Computed values

Task: estimate the r2SCAN+U result for TlCuO in I-4m2, no. 119.
Answer: shear modulus 12 GPa and Young's modulus 31 GPa

Task: estimate the r2SCAN+rVV10 result for CaSc3Ge4Te4 in P4mm, no. 99.
Answer: shear modulus 32 GPa and Young's modulus 81 GPa